Computed values

Crystal & Symmetry & System & Theory & Result \\
\hline
CaMnO$_{2}$ & Pmmn & double counting: following, kelvin: 600 & PBEsol+DMFT at 600 K, paramagnetic & paramagnetic bandgap E$_{g}$ calculated with DMFT 4.2 eV; maximum persistent local moment μ$_{loc}$ (one Cartesian component, paramagnetic DMFT) 4.9 Bohr magnetons; max. local √⟨m_z²⟩ (DMFT) 4.87 Bohr magnetons \\
lanthanum borate & R$\bar{3}$c & - & GW (G0W0@r2SCAN) & calculated energy band gap 7.07 eV \\
AgGaSiSe$_{4}$ & I$\bar{4}$ & - & r2SCAN+rVV10 & mean atomic volume 24.9 A^3/atom \\
CePt$_{2}$SiP & P4/nmm & - & DFT-PBE & calculated energy band gap 0.00 eV \\